compound	space group	method	result
BaSrAl6Si2	P4/mmm	a learned potential, on a structure that the potential relaxed and DFT didn't	mean atomic volume of the structure optimised with a machine-learned potential and not with DFT 21.84 Å³ per atom; ΔE_f with both energy and relaxation from an ML potential instead of DFT -0.268 eV atom⁻¹; ΔE_MLIP vs. competing phases (MLIP-relaxed, not DFT-relaxed) 56 meV/atom
Ca8PbCu7F32	P1	r2SCAN+U	average volume per atom 12.9 Å³ per atom